NbSi$_{31}$(411) surface in No. 217
functional: r2SCAN meta-GGA
surface energy: 1.4 J/m2

Zr$_2$Ir$_2$Zn(101) surface in No. 71
functional: r2SCAN meta-GGA
surface energy: 1.8 J/m2

TiSi$_{31}$(321) surface in No. 217
functional: r2SCAN meta-GGA
remark: perhaps lowered by a distortion
surface energy: 1.5 J/m2

La$_2$SbTe(210) surface in No. 123
functional: r2SCAN+rVV10
surface energy: 0.9 J/m2